| Crystal | Space group | Functional | Mean free path of electrons at 300 K in r2SCAN [nm] |
|---|---|---|---|
| GaLu₃Se₂ | #71 | phonons alone in r2SCAN, at 300 K | 16.2 |
| Ti₅Si₃C | #193 | phonons alone in r2SCAN, at 300 K | 2.9 |
| Ni3Be2Si2 | R-3m | phonons alone in r2SCAN, at 300 K | 17.4 |
| rock salt zirconium(III) nitride | #225 | phonons alone in r2SCAN, at 300 K | 4.8 |
| Ti₄C₃O | #221 | phonons alone in r2SCAN, at 300 K | 6.2 |
| CsCl-type MgRh | Pm-3m | phonons alone in r2SCAN, at 300 K | 18.1 |
| Nb5C4N | C2/m | phonons alone in r2SCAN, at 300 K | 2.4 |
| Al₄AuCu | #123 | phonons alone in r2SCAN, at 300 K | 18.8 |
| KIr2As2 | I4/mmm | phonons alone in r2SCAN, at 300 K | 9.2 |
| K₇CsBr₂ | #166 | phonons alone in r2SCAN, at 300 K | 31.3 |
| C14 WBe2 | P63/mmc | phonons alone in r2SCAN, at 300 K | 6.4 |
| NbDyB₄ | #191 | phonons alone in r2SCAN, at 300 K | 24.0 |
| TlHf₂C MAX phase | - | phonons alone in r2SCAN, at 300 K | 18.1 |
| SrCa2Al2Ge2 | Immm | phonons alone in r2SCAN, at 300 K | 9.1 |
| Hf₂CN | #123 | phonons alone in r2SCAN, at 300 K | 9.8 |
| YB₂C₂ | #127 | phonons alone in r2SCAN, at 300 K | 9.9 |